bare Mo(110), surface Mo atom (bonded to H and 10 Mo, and to C of the adsorbate; 0.2 Å above the adsorbate-free surface's top heavy atom) beside intact adsorbed InMe3, coverage 0.89 per nm² by r2SCAN ΔSCF on r2SCAN+rVV10 geometries (remark: its lab check passed, but had no case like this; partly dissociated, with a bond stretched by over 18%; at best metastable, as a reacted form is lower) -> binding energy of the Mo 3d5/2 photoemission line (zero at the Fermi level, calibrated using one measured line) 227.97 eV, Mo 3d5/2 core-level shift with respect to the substrate line 0.07 eV, Mo 3d5/2 BE shift from the substrate line (initial-state part only) 0.19 eV, relaxation contribution to the Mo 3d5/2 chemical shift with respect to the substrate peak -0.12 eV